DFT results

PBEsol run on wurtzite zinc monoxide, fluorine interstitial, charge -1 finished: F-Zn bond length (3 nearest Zn atoms) = 2.03 Å, stretching force constant between fluorine and each of its 3 nearest zinc atoms = 4.6 eV/Å², F-O bond length (3 nearest O atoms) = 2.36 Å, stretching force constant between fluorine and each of its 3 nearest oxygen atoms = 5.1 eV/Å², interatomic distance r between F and its 4th–6th closest Zn atoms = 2.50 Å, bond-stretching force constant k between F and its 4th through 6th closest Zn atoms = -0.1 eV/Å²